{"formula": "AlIn3N4", "sg": "P3m1", "xc": "MS2", "remark": "doubtful: it includes the strain energy of another functional's geometry", "ΔEf [eV/atom]": -0.24}
{"formula": "GeMoSiZr", "sg": "Pmmm", "case": "at 3 gigapascals", "xc": "rSCAN", "density of electronic states g(E) within roughly 0.2 eV on either side of the Fermi level [states/eV per atom]": 0.516, "avg. Fermi velocity vF [10⁵ m/s]": 5.789}
{"formula": "InSeTeTl", "sg": "Ima2", "case": "under biaxial strain of +2% in the (010) plane", "xc": "HSE06@PBE", "calculated minimum direct band gap [eV]": 0.871}
{"formula": "hexagonal close-packed Cu", "case": "at 9 gigapascals", "xc": "PBEsol", "lattice parameter a [angstrom]": 2.478, "unit-cell edge length c [angstrom]": 4.049, "density ρ [g/cm3]": 9.799, "average nearest-neighbour interatomic distance [angstrom]": 2.478, "minimum distance from Cu to any other atom [angstrom]": 2.478, "measured": "Cu (fcc, Fm-3m) at ambient pressure: density 8.94 g/cm³"}
{"formula": "Al8As5Sb3", "sg": "Cm", "xc": "HSEsol", "calculated energy band gap [eV]": 1.34}
{"formula": "Nb6CN2", "sg": "P-3m1", "case": "-3% biaxial strain in the (0001) plane", "xc": "MACE-MPA-0 (machine-learned potential)", "average volume per atom [Å³/atom]": 13.4}
{"formula": "cubic perovskite RbZnF3", "sg": "Pm-3m", "case": "+2% biaxial strain in the (110) plane", "xc": "PBE+D3", "total energy per atom referenced to zero strain [meV/atom]": 4.319, "mean in-plane stress σ∥ (positive = tensile) [GPa]": 2.290}
{"formula": "Ba2CaMoO6", "sg": "Fm-3m", "case": "-3% biaxial strain in the (001) plane", "xc": "SCAN", "remark": "doubtful", "hole eff. mass (directional harmonic avg.) [mₑ]": 1.766}